Task: estimate the RPBE molecular dynamics result for one impact of a neutral 50 eV Ar atom on Cl/Si(100)-(2×1) (two Cl per dimer, one on each atom) (incident at 55° from the normal, on a line that passes 0.91 Å from Cl 1.9 Å above the top and 1.65 Å from Si 1.2 Å below the top, slab at 0 K) (remark: not checked against measurements; one trajectory, not a mean).
Answer: N_broken, slab bonds still broken between remaining atoms after relaxing 2 and number of bonds newly made in the slab between the atoms left, after relaxation 1